DFT results

Al1 B1 N1 P1 (P3m1), at a pressure of 15 GPa by r²SCAN -> relative volume change -7.074 %
Rb3TlCl4 (I4/mmm) by DD-RSH-CAM -> calculated band-gap energy 6.5 eV
magnesium cadmium zinc oxide (MgCdZnO3) (P-3m1), uniaxial [0001] strain of -1% by r2SCAN-L -> volume 11 Å3/atom
CaTlSbBr6 (P312) by DFT-LDA -> conduction-band effective mass 1.15 m_e